Compound	Symmetry	Case	Functional	Remark	Result
electron-impact dissociative attachment of GaHFCl gas forming GaFCl and H⁻	-	-	r2SCAN-D4//ωB97X-D3(BJ)	not checked against measurements	thermochemical reaction threshold ΔE(0 K) 2.54 eV
the aqueous cleavage of the Si-O bond of SiF3-OSi(OH)3 (a cluster model of SiO2) by H2F3⁻	-	3 further explicit waters, etchant at 1 mol/L, associative path	r2SCAN-D4/SMD//B3LYP-D4	this method missed its lab check; the change with temperature is unreliable	log10 of the reaction rate per bond in 1/s from the Eyring equation at 80 °C with 1 M etchant 9.5
zinc-blende GeSi	-	W_{Si}, chemically ordered model, uncharged defects at 1E20/cm³, 2 unpaired e⁻ per defect	HSE06 (partly with r2SCAN force constants) + T-matrix and Boltzmann transport	the same calculation in r2SCAN missed its lab check; leaves out scattering by the defect's spin or reorientation; from a small supercell, whose images affect the defect strongly; the real, disordered material conducts heat much less well	average defect scattering rate of 0.5 THz phonons from the force-constant difference alone 0.017 ns⁻¹; average defect scattering rate of 1 THz phonons from the force-constant difference alone 0.31 ns⁻¹; average defect scattering rate of 1.5 THz phonons from the force-constant difference alone 1.9 ns⁻¹; average defect scattering rate of 2 THz phonons from the force-constant difference alone 9.0 ns⁻¹; average defect scattering rate of 3 THz phonons from the force-constant difference alone 110 ns⁻¹; average defect scattering rate of 4 THz phonons from the force-constant difference alone 61 ns⁻¹
OH-functionalized amorphous SiO2 at 4.1 OH/nm²	-	etch step (*O)2SiF2 + NH3(g) → (*O)SiF2(NH2) + *OH (NH3 breaking the Si-O back bond; once the site has reacted with 1 HF), at the silicon atom that originally has 1.57 and 1.58 Å Si-F bonds and 1.59 and 1.61 Å Si-O bonds, losing the 1.59 Å bond, 1.45 nm² per cell	HSE06-D3(BJ)//r2SCAN+rVV10 with a CCSD(T) cluster correction	not checked against measurements; one patch of a glass that a learned potential made; one site of one small amorphous model; other bonds change too; the surface is metastable, as it has a lower form	E_rxn (product minus isolated reactants) 0.11 eV
an O vacancy near the interface of SiO2 on the polar faces of 4H-SiC	-	3.8 Å into the amorphous SiO2 from interface 2, the C face, (000-1), of 4H-SiC against SiO2, at a site bonded to 2 Si	TASK	one site in one model; the same calculation in HSE06 missed its lab check	defect effective U parameter centered on charge state +1 -1.47 eV
wurtzite GaN with La on 16.7% of the cation sites	-	(0001) film at -3% biaxial strain, one quasi-random Ga40La8N48 cell, uniform polarization reversal through the layered hexagonal structure	DFT-LDA	not checked against measurements	barrier height for polarization switching 467.0 meV per formula unit; energy of the polarization-reversed state with respect to the starting state, for a fixed dopant arrangement 11.6 meV per formula unit; half of the polarisation reversal 2P_s along the c-axis 136.3 μC/cm2
rhodium metal (Rh)	Fm-3m	diffusion of interstitial N, at the highest-energy saddle point for 3D diffusion, N coordinated by 3 Rh	r2SCAN meta-GGA	-	ħω of N (softer of two modes perpendicular to the path, fixed host) 87 meV; upper local-mode energy ħω_⊥ of nitrogen transverse to the path (frozen host) 87 meV
amorphous InGaZnO_x (In/Ga/Zn molar ratio 2/1/3)	-	O atom (neighbours Ga at 1.88 Å (which has 4 O), Zn at 1.98 Å (4 O), Zn at 2.12 Å (3 O), In at 2.29 Å (6 O); 2.55 Å from the defect) at an O vacancy holding two H (charge 0; as two H on metals; the missing O was bonded to 1 In, 1 Ga and 2 Zn; nearest metals Ga at 1.9 Å, Zn at 2.1 Å, Zn at 2.1 Å, In at 2.4 Å and Zn at 3.3 Å)	r2SCAN meta-GGA	such values missed their lab check; a learned potential made the glass	nuclear quadrupole coupling constant C_Q of ¹⁷O 3.48 MHz; quadrupolar asymmetry parameter ηQ 0.85
two-atom system of uncharged Se and Hg in free space	-	zero of energy at infinitely separated atoms, lowest electronic state obtained	scalar-relativistic Hartree-Fock	not checked against measurements	interatomic potential at 1.4 Å 38.60 eV; interatomic potential at 1.5 Å 25.20 eV; interatomic potential at 1.6 Å 16.43 eV; interatomic potential at 1.8 Å 6.888 eV; interatomic potential at 2 Å 2.905 eV; interatomic potential at 2.2 Å 1.160 eV
amorphous InGaZnO_x (In/Ga/Zn molar ratio 2/1/1)	-	In atom (bonded to 4 O; to 6 O without the defect; 3.24 Å from the defect) at interstitial H (charge -1; as a hydroxyl; nearest metals Ga at 2.5 Å, Ga at 2.6 Å, In at 2.7 Å, In at 2.7 Å and In at 2.8 Å)	HSE06 on r2SCAN geometries	such values missed their lab check, which had only other elements; a learned potential made the glass; metals trap two of the electrons, and in HSE06 such forms are almost never as stable as charge +1; includes a lasting rearrangement of the glass; the sign means little, as η is near 1	¹¹⁵In NQCC (C_Q) -108 MHz
atomic Br adsorbed on bare Co(0001)	-	coverage 1.19 per nm²	vdW-DF2	-	closest bonding distance of adsorbate Br to surface Co 2.60 Å
Hf-doped wurtzite GaN with Hf on 12.5% of cation sites and charge-compensating vacancies on 4.17% of cation sites	-	fully relaxed, single Ga40Hf6N48 SQS	DFT (PBEsol)	not checked against measurements	κ⊥ (static, perpendicular to c, fixed strain) 10.66; clamped static relative permittivity along the c axis 16.29
gaseous PtCl2(CO)⁻	-	doublet, anion of: carbonyldichloroplatinum	ωB97X-D3(BJ)	-	Hirshfeld spin density on the CO ligand 0.06
amorphous-phase Ga2O3	-	O atom (bonded to 3 Ga; 3.15 Å from the defect) at an O vacancy (charge 0; the missing O was bonded to 3 Ga; nearest metals Ga at 1.7 Å, Ga at 1.9 Å, Ga at 3.1 Å, Ga at 3.2 Å and Ga at 3.7 Å)	r2SCAN meta-GGA	such values missed their lab check; a learned potential made the glass; includes a lasting rearrangement of the glass	nuclear quadrupole coupling constant C_Q of ¹⁷O 6.45 MHz; quadrupolar asymmetry parameter ηQ 0.48
HfF4(100) slab with one more HfF4 unit	-	reaction Hf* + F* + Hacac(g) → Hf(acac)* + HF(g) at the added Hf atom (originally bonded to 6 F), surface area of 1.52 nm² per cell	HSE06-D3(BJ)//r2SCAN+rVV10	not checked against measurements	energy change on ligand uptake -1.12 eV
pristine W(110)	-	reaction [C4H10O3P]H* + Ru(EtCp)2 → [C4H10O3P]Ru(EtCp)* + EtCpH (Ru(EtCp)2 = bis(ethylcyclopentadienyl)ruthenium) at a full inhibitor layer of butylphosphonic acid (bound by BuPO3H2 → PC4H10O3* + ½ H2; 5.4 per nm²), less one molecule per cell,, 1.48 nm² periodic slab, gas held at 10 Pa	transition-state theory on optB88-vdW//r2SCAN+rVV10	not checked against measurements; from a constrained structure, not a true saddle; the final products' energy is unknown; the reference layer relaxed to a lower form; with estimated vibrations	lg(r_net / s⁻¹) per site, competing pathways excluded, T = 150 °C -58.2; lg(r_net / s⁻¹) per site, competing pathways excluded, T = 250 °C -47.4; lg(r_net / s⁻¹) per site, competing pathways excluded, T = 350 °C -40.1